Calculated properties

Crystal & Space group & System & Method & Remark & Result \\
\hline
PtCu & #99 & (110) face, 3.9 Å film & DFT (LDA) & doubtful & N(E) within ~0.2 eV of E_F 1.002 states/eV per atom \\
CoPtSi2 & Pmn21 & (100) surface, 8.6 Å film & PW91 & - & N(E) within ~0.2 eV of E_F 0.508 states/eV per atom \\
SmTe & #194 & (10-10) face, 3.8 Å film & DFT (LDA) & - & N(E) within ~0.2 eV of E_F 5.477 states/eV per atom; near-E_F spin polarization 99.07 %; largest local magnetic moment (spin contribution) 5.621 Bohr magnetons \\
PdAu & #10 & (001) face, 18.4 Å film & DFT-PBEsol & doubtful & N(E) within ~0.2 eV of E_F 0.746 states/eV per atom \\
rock-salt LaAs & #225 & (001) face, 9.3 Å film & DFT-PBEsol & doubtful & N(E) within ~0.2 eV of E_F 0.054 states/eV per atom \\
ZrSnSe4 & #10 & isolated sheet, 1 layer & DFT (LDA) & - & N(E) within ~0.2 eV of E_F 0.220 states/eV per atom \\
MgSiTe3 & #160 & isolated sheet, 1 layer & rVV10 & - & N(E) within ~0.2 eV of E_F 0.449 states/eV per atom \\
rutile VO2 & P42/mnm & (100) surface, 4.5 Å film & DFT-PBE & - & N(E) within ~0.2 eV of E_F 0.964 states/eV per atom \\